Computed values

HfO2: monoclinic HfO2 with 2 N added and 1 O removed, in charge state −2, structure 467a23
functional: PBEsol
energy from the start: 0.51 eV

rhombohedral Er₅Pt₄ intermetallic in R3̄m
functional: r2SCAN
volume: 22.2 Å³/atom